{"compound": "VSe4", "space_group": "C2/c, no. 15", "system": "(11-1) slab, outermost layer 2 Se, subsurface Se, from the bulk band edges", "method": "r2SCAN+rVV10", "CBM depth below vacuum [eV]": 4.29}
{"compound": "Ba2CdB6O12", "space_group": "R-3, no. 148", "system": "(10-11) slab, outermost layer O, subsurface O, from the bulk band edges", "method": "hybrid DFT (HSE06)", "CBM depth below vacuum [eV]": 1.61}
{"compound": "ScSbS3", "space_group": "P21/m, no. 11", "system": "(001) slab, outermost layer 2 S, subsurface Sb, from the bulk band edges", "method": "hybrid DFT (HSE06)", "valence band maximum below the vacuum level [eV]": 5.88}
{"compound": "yttrium aluminium monoclinic (Y4Al2O9)", "system": "H in an interstitial position (H_i)", "method": "r2SCAN with HSE06 band edges", "(1+/1−) CTL above the VBM [eV]": 3.91, "(1+/1−) CTL below the CBM [eV]": 2.22}
{"compound": "CaZr0.5Rh0.5O3", "space_group": "Pnma", "system": "random alloy", "method": "DFT (r2SCAN)", "mean absolute spin magnetic moment within Rh atomic spheres [μB]": 0.51, "mean absolute spin magnetic moment within O atomic spheres [μB]": 0.06}
{"compound": "MgxV1−xS (x = 0.875)", "space_group": "Fm-3m, no. 225", "system": "random mixed crystal", "method": "DFT (r2SCAN)", "formation enthalpy [eV atom⁻¹]": -1.61}
{"compound": "Ca5(BO3)3F", "space_group": "Cm, no. 8", "system": "substitutional Si on the B site (Si_B), site 4b at 0.42 0.3 0.05", "method": "r2SCAN with HSE06 band edges", "(1+/1−) CTL above the VBM [eV]": 4.74, "(1+/1−) CTL below the CBM [eV]": 1.30}
{"compound": "BaSrMgSi2O7", "space_group": "P21, no. 4", "system": "substitutional Al on the Si site (Al_Si), site 2a at 0.46 0.2 0.88", "method": "r2SCAN with HSE06 band edges", "unpaired electron count at charge +2": 1, "unpaired electron count at charge +1": 0.00, "unpaired electron count at charge 0": 1, "unpaired electron count at charge -1": 0.00}
{"compound": "SrGe2P2", "space_group": "P42mc", "system": "Ge vacancy, site 4e at 0.33 0.5 0.37", "method": "r2SCAN with HSE06 band edges", "remark": "further charges may be stable", "emission bandwidth at room temperature for hole capture by a center of charge -4 [eV]": 0.27}
{"compound": "TiTaGaC", "space_group": "P63mc, no. 186", "system": "(10-11) slab, outermost layer a half-occupied layer of C, subsurface Ga and Ti and, on the other side, outermost layer a half-occupied layer of C, subsurface Ga and Ta", "method": "DFT (r2SCAN)", "average surface energy [J m-2]": 2.40, "half the trace of the mean surface stress tensor (tensile positive) [N/m]": 1.5}
{"compound": "SbOF3", "space_group": "P-1, no. 2", "method": "r2SCAN+rVV10", "Sb–F nearest-neighbor distance [Å]": 1.86, "Sb–O nearest-neighbor distance [Å]": 1.90}
{"compound": "Ba7Zr(BO3)6", "space_group": "R-3, no. 148", "system": "(10-11) slab, outermost layer BO, subsurface O, from the bulk band edges", "method": "DFT (r2SCAN)", "CBM depth below vacuum [eV]": 1.28}
{"compound": "ordered W0.5Mo0.5S2", "space_group": "Amm2, no. 38", "method": "r2SCAN+rVV10", "exfoliation energy per unit area [meV/Å²]": 20.8, "energy cost per atom of exfoliating a layer [meV/atom]": 60, "exfoliation energy from a more stable stacking [meV/Å²]": 22.5}
{"compound": "silver metaborate", "space_group": "Cc, no. 9", "system": "substitutional Ge on the B site (Ge_B)", "method": "r2SCAN with HSE06 band edges", "remark": "further charges may be stable", "acceptor ionization energy (0/1−) [eV]": 1.15, "(0/1−) CTL below the CBM [eV]": 1.63}
{"compound": "Dy2ZnS4", "space_group": "Pnma", "system": "Zn on S's site, site 8d at 0.17 0.52 0.25", "method": "hybrid DFT (HSE06)", "remark": "further charges may be stable; 4f levels left out", "(4+/2+) CTL above the VBM [eV]": 1.35, "(4+/2+) CTL below the CBM [eV]": 1.97, "(2+/0) CTL above the VBM [eV]": 2.51, "(2+/0) CTL below the CBM [eV]": 0.81, "acceptor ionization energy (0/1−) [eV]": 3.20, "(0/1−) CTL below the CBM [eV]": 0.12}
{"compound": "LaYbSe3", "space_group": "Cmcm, no. 63", "system": "(010) slab, outermost layer a half-occupied layer of La, subsurface 2 Se", "method": "r2SCAN+rVV10", "direction-averaged surface stress (tensile positive) [N/m]": -0.5}
{"compound": "hexagonal tungsten silicide", "space_group": "P6222, no. 180", "system": "(10-11) slab, outermost layer 2 Si, subsurface Si, from the bulk band edges", "method": "DFT (r2SCAN)", "valence band maximum below the vacuum level [eV]": 4.58}
{"compound": "Sr2CaO3", "space_group": "P-3m1, no. 164", "method": "DFT (r2SCAN)", "E_above_hull [meV/atom]": 25, "cohesive energy [eV atom⁻¹]": 5.40, "calculated density [g/cc]": 4.55}
{"compound": "zirconium(IV) sulfide", "space_group": "R-3m, no. 166", "system": "substitutional Hf on the Zr site (Hf_Zr), in the growth that favours it most", "method": "r2SCAN+rVV10 with HSE06 band edges", "defect formation energy at mid-gap [eV]": 0.00}
{"compound": "NiCoAsO6", "space_group": "P-31c", "system": "(10-10) surface, ending in CoO2 (out of CoAsO4) over AsO2 (out of CoAsO4) and Ni2O4", "method": "DFT (r2SCAN)", "magnetization integrated within the sphere around each topmost Co atom [μB]": 1.96, "magnetization integrated within the sphere around each topmost Ni atom [μB]": 1.72}
{"compound": "alpha-quartz silicon dioxide", "space_group": "P3221, no. 154", "system": "Ge–S defect pair (Ge_Si–S_O)", "method": "hybrid DFT (HSE06)", "remark": "Ge_Si–S_O(+3) may not be converged; the host may rearrange around Ge_Si–S_O(+3); shallow levels aren't counted", "highest stable charge state q_max [e]": 3}
{"compound": "CuIn3P2Te2", "space_group": "P-4m2, no. 115", "system": "Te-on-P antisite (Te_P)", "method": "DD-RSH-CAM", "(1+/0) CTL above the VBM [eV]": 0.97, "donor ionization energy (1+/0) [eV]": 0.00}
{"compound": "Mg6TiO8", "space_group": "Fm-3m", "system": "interstitial O", "method": "r2SCAN with HSE06 band edges", "(3+/2+) CTL above the VBM [eV]": 0.67, "(3+/2+) CTL below the CBM [eV]": 4.80, "(2+/1+) CTL above the VBM [eV]": 0.75, "(2+/1+) CTL below the CBM [eV]": 4.72, "(1+/0) CTL above the VBM [eV]": 1.40, "donor ionization energy (1+/0) [eV]": 4.07}
{"compound": "ZrNi4In", "space_group": "F-43m", "system": "(111) surface, ending in In over Ni", "method": "DFT (r2SCAN)", "work function [eV]": 4.60}
{"compound": "Cu3AsS3.583Se0.417", "space_group": "I-42m, no. 121", "system": "random mixed crystal", "method": "DFT (r2SCAN)", "formation enthalpy [eV atom⁻¹]": -0.27}
{"compound": "ordered Mg0.75Hg0.25O", "space_group": "Cmmm, no. 65", "system": "substitutional Al on the Mg site (Al_Mg), site 2a at 0 0 0", "method": "r2SCAN with HSE06 band edges", "donor ionization energy (1+/0) [eV]": 0.01}
{"compound": "chalcopyrite silver gallium diselenide", "system": "Ga-on-Se antisite (Ga_Se)", "method": "r2SCAN+rVV10 with HSE06 band edges", "remark": "further charges may be stable", "zero-phonon line for hole capture in charge state 0 [eV]": 0.75, "lattice relaxation energy for hole capture by the 0 charge state [eV]": 0.21, "average phonon energy for hole capture in charge state 0 [meV]": 17, "Huang–Rhys factor (lower bound) for hole capture in the 0 charge state": 12.6, "classical barrier height Eb for nonradiative h⁺ capture at q = 0 [eV]": 0.35, "vertical emission energy for radiative hole capture by the 0 state [eV]": 0.54}
{"compound": "dimagnesium titanate", "space_group": "P4122, no. 91", "system": "Mg-on-Ti antisite (Mg_Ti), in the growth that favours it most", "method": "r2SCAN with HSE06 band edges", "remark": "further charges may be stable", "E_f(q = 0, EF = E_VBM) [eV]": 3.56, "E_f(q = -1, EF = E_VBM) [eV]": 4.50, "E_f(q = -2, EF = E_VBM) [eV]": 6.67}
{"compound": "alpha-PdBi2", "space_group": "C2/m", "system": "(010) surface, ending in half a plane of PdBi2 over PdBi2", "method": "DFT (r2SCAN)", "direction-averaged surface stress (tensile positive) [N/m]": 0.7}
{"compound": "CeP2O6F2", "space_group": "P-3m1", "method": "hybrid DFT (HSE06)", "theoretical monolayer bandgap Eg [eV]": 3.24}
{"compound": "LiBa3Ru2O9", "space_group": "Cmcm, no. 63", "system": "(001) slab, outermost layer a half-occupied layer of Li, subsurface BaO3, from the bulk band edges", "method": "DFT (r2SCAN)", "CBM depth below vacuum [eV]": 4.03}
{"compound": "BaYCuSe3", "space_group": "Cmcm, no. 63", "system": "substitutional Co on the Cu site (Co_Cu)", "method": "r2SCAN+rVV10 with HSE06 band edges", "remark": "further charges may be stable", "zero-phonon line for hole capture in charge state 0 [eV]": 0.90, "lattice relaxation energy for hole capture by the 0 charge state [eV]": 0.35, "average phonon energy for hole capture in charge state 0 [meV]": 20, "Huang–Rhys factor (lower bound) for hole capture in the 0 charge state": 17.3, "classical barrier height Eb for nonradiative h⁺ capture at q = 0 [eV]": 0.22, "vertical emission energy for radiative hole capture by the 0 state [eV]": 0.56}